Simulation summary

- Hf2 Ni1 Pd1 Si4 [Pm, no. 6], neutral palladium antisite on the silicon site (site 3 of 4), supercell size: 32 atoms, reference: pure elements: DFT (PBEsol) defect formation energy 0.43 eV
- hexagonal Y2O3 [P-3m1, no. 164], (10-11) face, slab thickness = 5.5 Å: HISS electron affinity χ 1.26 eV [measured: Y2O3 (Ia-3): electron affinity 1.84 eV]
- Al4 Ni5 Sc1 [P4/mmm, no. 123], manganese on the nickel site (14-fold site), 1 of 20 replaced: SevenNet-0 (machine-learned potential) energy of substitution 0.72 eV
- Ag1 La3 Pd2 [R-3c, no. 167]: SevenNet-0 (machine-learned potential) volume per atom 29.2 Å3/atom
- S3 Se3 Ta1 W2 [Cm, no. 8], two-dimensional crystal, 3 ML: rVV10 (remark: doubtful) work function φ 5.29 eV
- scheelite-type CaMoO4 [I41/a], Ti substituting for Ca, 1 in 4: r2SCAN meta-GGA total magnetization of the cell 2 Bohr magnetons, largest local magnetic moment (spin contribution) 1.207 Bohr magnetons
- Ge1 In1 S3 [P-31m, no. 162]: rVV10 harmonic average of the effective mass of holes over crystal directions 1.094 m_0
- Ag1 Ca1 S3 Y1 [C2/m, no. 12]: r2SCAN meta-GGA lattice parameter a 17.18 angstrom, b 3.880 angstrom, unit-cell edge length c 8.195 angstrom
- Ta2Pt9Al [P4/mmm]: WC DOS near EF (about ±0.4 eV) 0.651 states/eV per atom
- Rb2 S4 Zn3 [Ibam, no. 72], tellurium on the sulfur site, 1 of 16 replaced: HSE06 hybrid DFT energy of substitution 0.88 eV
- Pd2S3 [Pmmn]: r2SCAN meta-GGA calculated min. direct gap 0.666 eV
- RuB [Immm]: r2SCAN+SOC ΔHf -0.35 eV per atom